With DFT-LDA, we obtain for PdAu2In (P3m1) (ε_[11-20] = -2.25%, uniaxial) a computed VBM–CBM gap of 0.00 eV.

With SOGGA11, we obtain for Cr2TiTe2Se2 (Cm) (ε_[100] = -0.5%, uniaxial) a computed VBM–CBM gap of 0.00 eV.

With GGA-PBEsol, we obtain for Fe6GeO8 (Fm-3m) (at 6 GPa) a computed VBM–CBM gap of 0.00 eV.

Calculations on Zn7Se6Te (R3m) with HSE yield a computed VBM–CBM gap of 1.43 eV.

With HSE06+D3(BJ), we obtain for VTi2Pt2S10 (P-3m1) (in the unit cell of VSn2Pt2S10) a computed VBM–CBM gap of 0.18 eV.

With HSE06+D3, we obtain for krypton (Fm-3m) (at 1 GPa) a computed VBM–CBM gap of 8.76 eV. Measurements on Kr (solid, Fm-3m) at ambient pressure find a band gap of 11.7 eV.

Calculations on CaCoPtSi2 (I-4m2) with GGA-PBEsol yield a computed VBM–CBM gap of 0.00 eV.

Calculations on Pb2STe (Pmc21) with DFT-LDA yield a computed VBM–CBM gap of 0.00 eV.

With r2SCAN+SOC, we obtain for CaLaSe2 (P4/mmm) (+0.75% biaxial strain in the (001) plane) a computed VBM–CBM gap of 0.00 eV.

Calculations on Cr2PdSe6 (P-31m) (at 2 GPa) with vdW-DF2 yield a computed VBM–CBM gap of 0.00 eV.

With GW (G₀W₀@PBEsol), we obtain for SnPtS4 (P3m1) (-3% biaxial strain parallel to (0001)) a computed VBM–CBM gap of 1.44 eV.

Calculations on CaLiGa3 (I-4m2) (in the unit cell of CaZnGa3) with HSE yield a computed VBM–CBM gap of 0.00 eV.

Calculations on α-lithium nitride (+1% biaxial strain parallel to (0001)) with HSE yield a computed VBM–CBM gap of 1.97 eV. Experiment gives unstrained Li3N (P6/mmm) a band gap of 2.2 eV (300 K).

Calculations on cubic BTO (Pm-3m) with PBEsol+SOC yield a computed VBM–CBM gap of 1.78 eV. Measurements on it find a band gap of 3.41 eV (thermal gap from high-temperature equilibrium conductivity (above 600 C), conductivity minimum vs PO2).

Calculations on Pb5Se5O (C2/m) with WC yield a computed VBM–CBM gap of 0.00 eV.

With GGA-PBEsol, we obtain for CaAg2Ge2 (I4/mmm) a computed VBM–CBM gap of 0.00 eV.